| Compound | Space group | System | Theory | Result |
|---|---|---|---|---|
| Ba2IrO4 | I4/mmm | on the lattice of Sr2IrO4 | GGA-PBEsol | bulk modulus B0 212 GPa |
| trigonal Al2In4P5As | P3m1 | +1.6% equibiaxial strain in (0001), other strain components zero | r²SCAN | orientationally averaged effective hole mass (harmonic average) 0.251 m0; strain energy 6.547 meV atom⁻¹; mean in-plane normal stress in the tension-positive convention 2.630 GPa |
| orthorhombic InGa5N6 | Pmm2 | - | r²SCAN | G_VRH 99.13 GPa; polycrystalline Young's modulus (Hill) 252.2 GPa; ν (Hill average) 0.272; calculated Vickers hardness (empirical relation) 14.97 GPa; longitudinal sound velocity vl (polycrystalline) 7.098 km/s |
| triclinic C6H10Br2HgN2S4 | P-1 | at 1.5 GPa | HSE06+D3 | calculated band-gap energy 3.99 eV |
| monoclinic Ga2Mn2Sc2C | C2/m | - | r²SCAN | shortest bond length from Mn to its first coordination sphere 1.831 Å; maximum distance from Mn to its first-shell neighbors 1.831 Å |
| tetragonal ordered Hf0.5Ti1.5N | P4mm | uniaxial [001] strain of +2.25% | r²SCAN+SOC | N(E) within ~0.2 eV of EF 0.451 states/eV per atom; strain energy 4.507 meV atom⁻¹; stress along the uniaxial loading direction (positive for tension) 4.740 GPa |
| Cu3Au-type Pt3Ge | - | - | GGA-PBEsol | bulk modulus B0 240 GPa |
| orthorhombic VLuPO | Pmma | -1% equibiaxial strain in (100) | HSE | highest spin moment of any atom 2.159 Bohr magnetons; strain energy 2.830 meV atom⁻¹; mean in-plane normal stress in the tension-positive convention -2.682 GPa |